Calculated properties

DFT (r2SCAN) run on Ta2MoWCN (space group P2/m), 2 + 2 superlattice finished: mean distance from W to its 3 nearest neighbours = 2.153 Å, mean distance from Mo to its 3 nearest neighbours = 2.155 Å